First-principles data

Crystal & Symmetry & System & Functional & Average nearest-neighbor distance [Å] & Ge-site bond length averaged over the 6 nearest neighbours [Å] \\
\hline
ilmenite-type ZnGeO$_{3}$ & No. 148 & on the lattice of ZnTiO3 & r²SCAN & 1.923 & 1.926 \\